Formula; Symmetry; System; Theory; Result
Au2 Sb1; P63/mmc; (11-20) surface plane, 4.2 Å film; PET-OMAD-S (machine-learned potential); surface formation energy 0.5 J/m²
Ni7 Pd3; C2/m; -; HSE06; net magnetic moment μ 0.7 μB per atom
ThSi2; P6/mmm; neutral Si vacancy, 24-atom cell; r2SCAN; average DOS within approximately ±0.4 eV of the Fermi level 0.535 states/eV per atom
Ba2 Cu1 O3; Immm; (100) surface plane, 9.4 Å film; LDA; electron work function 2.9 eV